Task: estimate the transition-state theory on optB88-vdW//r2SCAN+rVV10 (no better than guessing on published processes) result for the initial uptake of (1,3-cyclohexadiene)(p-cymene)ruthenium after the inhibitor acetic acid (100 Pa; a layer with a one-molecule gap in each cell wherever it stays) on clean Ru(0001) vs. amorphous SiO2 with 4.1 OH/nm² (precursor at 10 Pa) (remark: r2SCAN+rVV10 missed its lab check on sticking probabilities; first steps on ideal surfaces, not a film's selectivity; one patch of a glass that a learned potential made; the limits are for a further step that takes 1 s or no time; the slab has a lower form; this approach missed its lab check on selectivity; uptake on Ru(0001) is rough; uptake on SiO2 is rough).
Answer: lower estimate of log10 of the relative uptake rate, Ru(0001) vs. SiO2, at T = 150 °C -16.9 and upper bound of log_10(r_Ru(0001)/r_SiO2), r = uptake rate, at 150 °C -4.0